Simulation summary

the AlCuNi(010) surface in #44 (8.3 Å slab) was studied in AM05, where its electronic DOS in a window of about ±0.2 eV centered on the Fermi energy equals 0.507 states/eV per atom. Sn2W in #180 was studied in LDA, where its theoretical VBM–CBM gap equals 0.0 eV. A 2D slab of Hg2GeO4 in #70 (1L nanosheet) was studied in PBE+D3(BJ), where its VBM depth below vacuum equals 6.8 eV. A neutral Sn-on-Ge antisite defect in SnMg2GeO6 in #146 (pure-element reservoirs, 40-atom supercell) was studied in PET-OMAD-S (machine-learned potential), where its formation energy equals 0.5 eV. Within PBEsol, the (10-10) surface of LiAg in P63/mmc (7.6 Å film) is found to have an electronic DOS in a window of about ±0.2 eV centered on the Fermi energy of 0.313 states/eV per atom. Neutral C at an interstitial site in CuAl2 in #12 (supercell size: 36 atoms) was studied in r2SCAN, where its electronic DOS in a window of about ±0.4 eV centered on the Fermi energy equals 0.323 states/eV per atom. A substitutional P impurity at the Se site (site 3 of 5) in Hf4Se5Te3 in #8 (10% P substitution) was studied in optB86b-vdW, where its electronic DOS in a window of about ±0.4 eV centered on the Fermi energy equals 0.216 states/eV per atom. Within HSE06@PBE, the NbGaO4(100) surface in #119 (5.7 Å slab) is found to have a conduction band minimum below the vacuum level of 3.8 eV. Within MACE-MPA-0 (machine-learned potential), Zn4Si3GeN8 in P1 is found to have an isotropic shear modulus μ (Hill approximation) of 105.4 GPa, a VRH Young's modulus of 265.8 GPa, a max. Γ phonon freq. (computed cell) of 883.7 cm⁻¹, a ZnGeN2–ZnSiN2 mixing energy (Pna21 endmembers as reference) of 3.812 meV per atom, a Poisson's ratio (Hill) of 0.261 and a longitudinal wave speed cL in a polycrystal of 8.044 km/s. Within PBEsol, the (010) surface of C54 TiSi2 in Fddd (8.2 Å film) is found to have a surface formation energy of 2.2 J/m^2. the ZnCu4(110) surface in #87 (12.3 Å slab) was studied in PET-MAD-S 1.6 (machine-learned potential), where its surface formation energy equals 1.9 J/m^2. A neutral Sb-on-Pd antisite defect in sudburyite (PdSb) (32-atom host supercell, Sb-rich regime) was studied in PBEsol, where its formation energy equals 1.2 eV. A 2D slab of Mo2TaS5Se in #8 (2-layer) was studied in PBE+D3(BJ), where its theoretical VBM–CBM gap equals 0.0 eV. Within mBJ, a neutral Bi-on-Ba antisite defect (site 2 of 2) in BiBa2SbO4Cl2 in #38 (supercell size: 30 atoms) is found to have a theoretical width of the largest electronic gap close to EF of 2.404 eV and a theoretical E_LUMO − E_HOMO of 1.068 eV. AlGa2N3 in #8 was studied in r2SCAN, where its unit-cell edge length a equals 11.62 angstrom, its b equals 3.157 angstrom and its cell parameter along the c axis equals 7.491 angstrom. the NiPtGe2(010) surface in #14 (5.9 Å slab) was studied in PBEsol, where its work function Φ equals 4.8 eV. Within HSE06@PBE, rock-salt NaF is found to have a theoretical lowest direct bandgap of 8.250 eV. As measured, it has a band gap of 11.5 eV (approximate). Within r2SCAN+D3(BJ), Nb2S3Se in #156 (remark: doubtful) is found to have an electronic DOS in a window of about ±0.4 eV centered on the Fermi energy of 0.669 states/eV per atom. A sheet of BiSb3S2Te4 was studied in PBE, where its conduction band minimum below the vacuum level equals 4.4 eV. A substitutional Hf impurity at the In site (site 1 of 2) in GaInP2 in #8 (11.1% Hf substitution) was studied in HSE06, where its theoretical E_LUMO − E_HOMO equals 0.408 eV. Pt2GeSi in #11 was studied in r2SCAN+rVV10, where its average volume per atom equals 16 Å³ per atom. As substituting for Se (next to 3 W) in WMo3Se2Te6 in P3m1 (1 in 6) was studied in MACE-MPA-0 (machine-learned potential) (remark: doubtful: it includes the strain energy of another functional's geometry), where its substitution energy E_sub equals 1.2 eV. A sheet of Hf2SnSO5 was studied in PBEsol, where its E_mix (reference: Hf2SnS6 and Hf2SnO6 sheets of the same type) equals 47.69 meV per atom. The (11-20) surface of GaAlO3 in R3c (4.9 Å film) was studied in PBE+D3(BJ), where its VBM depth below vacuum equals 6.8 eV. the In3P2Sb(010) surface in #44 (13.1 Å slab) was studied in HSE06, where its conduction band minimum below the vacuum level equals 4.0 eV. A (0001) thin film of GaBa3N3 (approximately 8 Å thick, indexed in the ordered unit cell, with In on the outermost Ga sites) was studied in HSE06, where its VBM depth below vacuum equals 3.5 eV. Within vdW-DF, a 2D slab of WS2 in #194 (1L nanosheet) is found to have a heat of formation of -0.9 eV per atom. Within PBEsol, a (111)-oriented surface of purple plague (Al2Au) in #225 (13.9 Å slab) is found to have a work function Φ of 4.3 eV. A neutral vacancy on the In sublattice (next to 1 As and 3 Sb) in In3NAsSb in #156 (supercell size: 24 atoms) was studied in PBE+D3, where its electronic DOS in a window of about ±0.4 eV centered on the Fermi energy equals 0.309 states/eV per atom. Within r2SCAN+SOC, the zinc-blende BiTl(110) surface (14.5 Å slab) (remark: doubtful: the cells may differ in a second way, such as a distortion that only some of them made, so their differences needn't come from the stated change) is found to have an electronic DOS in a window of about ±0.2 eV centered on the Fermi energy of 0.175 states/eV per atom. Within Stillinger-Weber (force field), ZnCdSe2 in #8 is found to have an average volume per atom of 25 Å³ per atom. Within PW91, a 2D slab of W3MoP4Br4 (remark: doubtful) is found to have a VBM depth below vacuum of 3.3 eV.